Computed values

DFT-r2SCAN gives a (110)-oriented RhSbSe surface in P2_13 a surface energy of 1.26 J/m².
DFT-r2SCAN predicts that a (001)-oriented TiGeSe surface in P4/nmm has a surface energy of 0.28 J/m².